First-principles data

Crystal; Space group; Method; Result
HfTi3N2; Amm2; the Boltzmann equation for a metal (on r²SCAN's electron-phonon coupling, with PBEsol's spin-orbit correction); "electron MFP at room temperature (r²SCAN, incl. SOC correction if any) 5.1 nm; intrinsic (phonon-limited) resistivity ρ at room temperature 28.82 micro-ohm cm; r2SCAN resistivity of a square wire of width 8 nm at room temperature, including any spin-orbit correction 21.1 micro-ohm cm; τ_Drude (300 K, r2SCAN, SOC-corrected where applicable) 12.0 fs; resistivity anisotropy ρ_max/ρ_min (r2SCAN, with any spin-orbit correction) 3.36; electrical resistivity due to phonon scattering at room temperature in the direction of highest conductivity (r²SCAN plus any spin-orbit coupling correction) 15.65 micro-ohm cm"
orthorhombic RhNi₂Ca₂; No. 71; phonons alone in r²SCAN, at 300 K; "electron MFP at room temperature (r²SCAN, incl. SOC correction if any) 17.0 nm; resistivity due to phonon scattering at room temperature, calculated with the r2SCAN functional and any correction for spin-orbit interaction 13.91 micro-ohm cm"
tetragonal Pd₇YAs₂; No. 139; phonons alone in r²SCAN, at 300 K; "electron MFP at room temperature (r²SCAN, incl. SOC correction if any) 9.1 nm; intrinsic (phonon-limited) resistivity ρ at room temperature 26.70 micro-ohm cm"
orthorhombic Cu₂Y₂Ge₃; No. 63; phonons alone in r²SCAN, at 300 K; "electron MFP at room temperature (r²SCAN, incl. SOC correction if any) 9.8 nm; intrinsic (phonon-limited) resistivity ρ at room temperature 36.18 micro-ohm cm"
tetragonal Ag₅Sc₄La; No. 123; phonons alone in r²SCAN, at 300 K; "electron MFP at room temperature (r²SCAN, incl. SOC correction if any) 3.8 nm; intrinsic (phonon-limited) resistivity ρ at room temperature 35.77 micro-ohm cm"
tetragonal SnHf₃; No. 139; the Boltzmann equation for a metal (on r²SCAN's electron-phonon coupling, with PBEsol's spin-orbit correction); "electron MFP at room temperature (r²SCAN, incl. SOC correction if any) 5.3 nm; resistivity due to phonon scattering at room temperature, calculated with the r2SCAN functional and any correction for spin-orbit interaction 33.62 micro-ohm cm; r2SCAN resistivity of a square wire of width 8 nm at room temperature, including any spin-orbit correction 50.3 micro-ohm cm; τ_Drude (300 K, r2SCAN, SOC-corrected where applicable) 10.2 fs; ratio of the resistivity along the least conductive direction to that along the most conductive 1.31; electron-phonon resistivity at room temperature along the direction of highest conductivity 30.96 micro-ohm cm"
tetragonal PdNa₂H₂; No. 139; phonons alone in r²SCAN, at 300 K; "electron MFP at room temperature (r²SCAN, incl. SOC correction if any) 22.9 nm; resistivity due to phonon scattering at room temperature, calculated with the r2SCAN functional and any correction for spin-orbit interaction 39.69 micro-ohm cm"
rhombohedral Ti₅CN₄; No. 166; phonons alone in r²SCAN, at 300 K; "electron MFP at room temperature (r²SCAN, incl. SOC correction if any) 4.3 nm; intrinsic (phonon-limited) resistivity ρ at room temperature 19.20 micro-ohm cm"
tetragonal InLa₂Ge₂; No. 127; phonons alone in r²SCAN, at 300 K; "electron MFP at room temperature (r²SCAN, incl. SOC correction if any) 4.0 nm; intrinsic (phonon-limited) resistivity ρ at room temperature 62.51 micro-ohm cm"
Ti3NbN4; Pm-3m; phonons alone in r²SCAN, at 300 K; "electron MFP at room temperature (r²SCAN, incl. SOC correction if any) 2.3 nm; resistivity due to phonon scattering at room temperature, calculated with the r2SCAN functional and any correction for spin-orbit interaction 25.77 micro-ohm cm"
monoclinic PdP₄; No. 14; phonons alone in r²SCAN, at 300 K; "electron MFP at room temperature (r²SCAN, incl. SOC correction if any) 2.7 nm; intrinsic (phonon-limited) resistivity ρ at room temperature 69.61 micro-ohm cm"
tetragonal Pt₇YSi₂; No. 139; the Boltzmann equation for a metal (on r²SCAN's electron-phonon coupling, with PBEsol's spin-orbit correction); "electron MFP at room temperature (r²SCAN, incl. SOC correction if any) 20.1 nm; resistivity due to phonon scattering at room temperature, calculated with the r2SCAN functional and any correction for spin-orbit interaction 12.14 micro-ohm cm; r2SCAN resistivity of a square wire of width 8 nm at room temperature, including any spin-orbit correction 30.9 micro-ohm cm; electron momentum relaxation time at room temperature (Drude model) 26.4 fs; resistivity anisotropy ρ_max/ρ_min (r2SCAN, with any spin-orbit correction) 1.72; electrical resistivity due to phonon scattering at room temperature in the direction of highest conductivity (r²SCAN plus any spin-orbit coupling correction) 10.45 micro-ohm cm"
SmCu2In; Fm-3m; phonons alone in r²SCAN, at 300 K; "electron MFP at room temperature (r²SCAN, incl. SOC correction if any) 8.4 nm; resistivity due to phonon scattering at room temperature, calculated with the r2SCAN functional and any correction for spin-orbit interaction 20.53 micro-ohm cm"
cubic Rh₇Ru; No. 225; phonons alone in r²SCAN, at 300 K; "electron MFP at room temperature (r²SCAN, incl. SOC correction if any) 6.1 nm; intrinsic (phonon-limited) resistivity ρ at room temperature 7.17 micro-ohm cm"
orthorhombic WTa₃; No. 71; the Boltzmann equation for a metal (on r²SCAN's electron-phonon coupling, with PBEsol's spin-orbit correction); "electron MFP at room temperature (r²SCAN, incl. SOC correction if any) 6.0 nm; resistivity due to phonon scattering at room temperature, calculated with the r2SCAN functional and any correction for spin-orbit interaction 13.13 micro-ohm cm; r2SCAN resistivity of a square wire of width 8 nm at room temperature, including any spin-orbit correction 15.3 micro-ohm cm; τ_Drude (300 K, r2SCAN, SOC-corrected where applicable) 8.8 fs; ratio of the resistivity along the least conductive direction to that along the most conductive 2.04; electron-phonon resistivity at room temperature along the direction of highest conductivity 9.60 micro-ohm cm"
orthorhombic HfY₃N₄; No. 65; the Boltzmann equation for a metal (on r²SCAN's electron-phonon coupling, with PBEsol's spin-orbit correction); "electron MFP at room temperature (r²SCAN, incl. SOC correction if any) 12.8 nm; intrinsic (phonon-limited) resistivity ρ at room temperature 15.52 micro-ohm cm; r2SCAN resistivity of a square wire of width 8 nm at room temperature, including any spin-orbit correction 33.3 micro-ohm cm; τ_Drude (300 K, r2SCAN, SOC-corrected where applicable) 13.1 fs; resistivity anisotropy ρ_max/ρ_min (r2SCAN, with any spin-orbit correction) 1.03; electrical resistivity due to phonon scattering at room temperature in the direction of highest conductivity (r²SCAN plus any spin-orbit coupling correction) 15.35 micro-ohm cm"
orthorhombic WHfSi; No. 62; the Boltzmann equation for a metal (on r²SCAN's electron-phonon coupling, with PBEsol's spin-orbit correction); "electron MFP at room temperature (r²SCAN, incl. SOC correction if any) 6.8 nm; intrinsic (phonon-limited) resistivity ρ at room temperature 42.44 micro-ohm cm; r2SCAN resistivity of a square wire of width 8 nm at room temperature, including any spin-orbit correction 59.5 micro-ohm cm; τ_Drude (300 K, r2SCAN, SOC-corrected where applicable) 15.4 fs; resistivity anisotropy ρ_max/ρ_min (r2SCAN, with any spin-orbit correction) 1.66; electrical resistivity due to phonon scattering at room temperature in the direction of highest conductivity (r²SCAN plus any spin-orbit coupling correction) 34.62 micro-ohm cm"
Cd3AlO4; I-42m; phonons alone in r²SCAN, at 300 K; "electron MFP at room temperature (r²SCAN, incl. SOC correction if any) 7.5 nm; intrinsic (phonon-limited) resistivity ρ at room temperature 40.65 micro-ohm cm"
orthorhombic Sc₄Sb₃S; No. 65; the Boltzmann equation for a metal (on r²SCAN's electron-phonon coupling, with PBEsol's spin-orbit correction); "electron MFP at room temperature (r²SCAN, incl. SOC correction if any) 9.3 nm; resistivity due to phonon scattering at room temperature, calculated with the r2SCAN functional and any correction for spin-orbit interaction 27.35 micro-ohm cm; r2SCAN resistivity of a square wire of width 8 nm at room temperature, including any spin-orbit correction 44.0 micro-ohm cm; τ_Drude (300 K, r2SCAN, SOC-corrected where applicable) 15.3 fs; ratio of the resistivity along the least conductive direction to that along the most conductive 1.10; electron-phonon resistivity at room temperature along the direction of highest conductivity 26.08 micro-ohm cm"
NiAs-type scandium monotelluride; -; the Boltzmann equation for a metal (on r²SCAN's electron-phonon coupling, with PBEsol's spin-orbit correction); "electron MFP at room temperature (r²SCAN, incl. SOC correction if any) 4.8 nm; resistivity due to phonon scattering at room temperature, calculated with the r2SCAN functional and any correction for spin-orbit interaction 43.62 micro-ohm cm; r2SCAN resistivity of a square wire of width 8 nm at room temperature, including any spin-orbit correction 38.3 micro-ohm cm; electron momentum relaxation time at room temperature (Drude model) 11.5 fs; resistivity anisotropy ρ_max/ρ_min (r2SCAN, with any spin-orbit correction) 2.16; electrical resistivity due to phonon scattering at room temperature in the direction of highest conductivity (r²SCAN plus any spin-orbit coupling correction) 28.00 micro-ohm cm"
cubic ordered Hf₀.₂₅Zr₀.₇₅C; No. 221; the Boltzmann equation for a metal (on r²SCAN's electron-phonon coupling, with PBEsol's spin-orbit correction); "electron MFP at room temperature (r²SCAN, incl. SOC correction if any) 24.0 nm; intrinsic (phonon-limited) resistivity ρ at room temperature 16.53 micro-ohm cm; r2SCAN resistivity of a square wire of width 8 nm at room temperature, including any spin-orbit correction 45.0 micro-ohm cm; τ_Drude (300 K, r2SCAN, SOC-corrected where applicable) 31.7 fs; resistivity anisotropy ρ_max/ρ_min (r2SCAN, with any spin-orbit correction) 1.00; electrical resistivity due to phonon scattering at room temperature in the direction of highest conductivity (r²SCAN plus any spin-orbit coupling correction) 16.53 micro-ohm cm"
Ni2PdSi; Cmcm; phonons alone in r²SCAN, at 300 K; "electron MFP at room temperature (r²SCAN, incl. SOC correction if any) 9.8 nm; intrinsic (phonon-limited) resistivity ρ at room temperature 11.10 micro-ohm cm"
orthorhombic Sc₄AsTe₃; No. 65; the Boltzmann equation for a metal (on r²SCAN's electron-phonon coupling, with PBEsol's spin-orbit correction); "electron MFP at room temperature (r²SCAN, incl. SOC correction if any) 5.3 nm; intrinsic (phonon-limited) resistivity ρ at room temperature 45.52 micro-ohm cm; r2SCAN resistivity of a square wire of width 8 nm at room temperature, including any spin-orbit correction 58.4 micro-ohm cm; τ_Drude (300 K, r2SCAN, SOC-corrected where applicable) 12.4 fs; resistivity anisotropy ρ_max/ρ_min (r2SCAN, with any spin-orbit correction) 1.67; electrical resistivity due to phonon scattering at room temperature in the direction of highest conductivity (r²SCAN plus any spin-orbit coupling correction) 37.45 micro-ohm cm"
orthorhombic V₃SiC; No. 63; phonons alone in r²SCAN, at 300 K; "electron MFP at room temperature (r²SCAN, incl. SOC correction if any) 3.4 nm; resistivity due to phonon scattering at room temperature, calculated with the r2SCAN functional and any correction for spin-orbit interaction 48.94 micro-ohm cm"
NbV2B4; Immm; phonons alone in r²SCAN, at 300 K; "electron MFP at room temperature (r²SCAN, incl. SOC correction if any) 9.0 nm; intrinsic (phonon-limited) resistivity ρ at room temperature 13.02 micro-ohm cm"
tetragonal W₇V; No. 123; the Boltzmann equation for a metal (on r²SCAN's electron-phonon coupling, with PBEsol's spin-orbit correction); "electron MFP at room temperature (r²SCAN, incl. SOC correction if any) 23.0 nm; resistivity due to phonon scattering at room temperature, calculated with the r2SCAN functional and any correction for spin-orbit interaction 6.29 micro-ohm cm; r2SCAN resistivity of a square wire of width 8 nm at room temperature, including any spin-orbit correction 22.2 micro-ohm cm; electron momentum relaxation time at room temperature (Drude model) 23.0 fs; resistivity anisotropy ρ_max/ρ_min (r2SCAN, with any spin-orbit correction) 1.03; electrical resistivity due to phonon scattering at room temperature in the direction of highest conductivity (r²SCAN plus any spin-orbit coupling correction) 6.22 micro-ohm cm"
monoclinic TiZr₂C₂; No. 12; phonons alone in r²SCAN, at 300 K; "electron MFP at room temperature (r²SCAN, incl. SOC correction if any) 7.6 nm; resistivity due to phonon scattering at room temperature, calculated with the r2SCAN functional and any correction for spin-orbit interaction 29.63 micro-ohm cm"
orthorhombic In₂CuCa; No. 63; phonons alone in r²SCAN, at 300 K; "electron MFP at room temperature (r²SCAN, incl. SOC correction if any) 14.5 nm; resistivity due to phonon scattering at room temperature, calculated with the r2SCAN functional and any correction for spin-orbit interaction 14.77 micro-ohm cm"
cubic Sc₄As₃S; No. 221; phonons alone in r²SCAN, at 300 K; "electron MFP at room temperature (r²SCAN, incl. SOC correction if any) 12.9 nm; intrinsic (phonon-limited) resistivity ρ at room temperature 19.27 micro-ohm cm"
tetragonal SnAgRb; No. 139; the Boltzmann equation for a metal (on r²SCAN's electron-phonon coupling, with PBEsol's spin-orbit correction); "electron MFP at room temperature (r²SCAN, incl. SOC correction if any) 13.2 nm; resistivity due to phonon scattering at room temperature, calculated with the r2SCAN functional and any correction for spin-orbit interaction 31.51 micro-ohm cm; r2SCAN resistivity of a square wire of width 8 nm at room temperature, including any spin-orbit correction 24.9 micro-ohm cm; electron momentum relaxation time at room temperature (Drude model) 15.1 fs; resistivity anisotropy ρ_max/ρ_min (r2SCAN, with any spin-orbit correction) 122.59; electrical resistivity due to phonon scattering at room temperature in the direction of highest conductivity (r²SCAN plus any spin-orbit coupling correction) 21.09 micro-ohm cm"
tetragonal Pt₃CaB; No. 99; the Boltzmann equation for a metal (on r²SCAN's electron-phonon coupling, with PBEsol's spin-orbit correction); "electron MFP at room temperature (r²SCAN, incl. SOC correction if any) 7.6 nm; intrinsic (phonon-limited) resistivity ρ at room temperature 23.33 micro-ohm cm; r2SCAN resistivity of a square wire of width 8 nm at room temperature, including any spin-orbit correction 32.5 micro-ohm cm; τ_Drude (300 K, r2SCAN, SOC-corrected where applicable) 10.8 fs; resistivity anisotropy ρ_max/ρ_min (r2SCAN, with any spin-orbit correction) 1.11; electrical resistivity due to phonon scattering at room temperature in the direction of highest conductivity (r²SCAN plus any spin-orbit coupling correction) 21.85 micro-ohm cm"
TaWC; P3m1; the Boltzmann equation for a metal (on r²SCAN's electron-phonon coupling, with PBEsol's spin-orbit correction); "electron MFP at room temperature (r²SCAN, incl. SOC correction if any) 9.4 nm; intrinsic (phonon-limited) resistivity ρ at room temperature 12.69 micro-ohm cm; r2SCAN resistivity of a square wire of width 8 nm at room temperature, including any spin-orbit correction 24.5 micro-ohm cm; τ_Drude (300 K, r2SCAN, SOC-corrected where applicable) 11.7 fs; resistivity anisotropy ρ_max/ρ_min (r2SCAN, with any spin-orbit correction) 1.27; electrical resistivity due to phonon scattering at room temperature in the direction of highest conductivity (r²SCAN plus any spin-orbit coupling correction) 10.88 micro-ohm cm"